DFT results

Compound  Symmetry  System  Method  Result
Cd₃AlGa₂Bi₃Te₃  Cm  -  SevenNet-l3i5 (machine-learned potential)  speed of sound (shear waves, polycrystal) 1.386 km/s; elastic Debye temperature θ_D 141.9 K
Co₂AlSi₂  P3̄m1  As_{Co} defect, 5.56% As  DFT (PBEsol)  mean density of states in a window of roughly ±0.4 eV centred on E_F 0.266 states/eV per atom